CoPdNi3 (Cm) / HISS / calculated E_gap: 0.0 eV
(11-20) BaIrIn2 surface (R3m), 9.3 Å film / r2SCAN+SOC / calculated E_gap: 0.0 eV